r2SCAN+rVV10 gives the perovskite modification of LaYbO<sub>3</sub> (orthorhombic Pnma crystal, free of mechanical stress) (remark: not checked against measurements; 4f levels left out) a normalized projection of the VBM onto O atoms of 0.81, a normalized projection of the VBM onto Yb atoms of 0.14, a normalized projection of the VBM onto La atoms of 0.05, a La character of the CBM of 0.67 and an Yb character of the CBM of 0.31.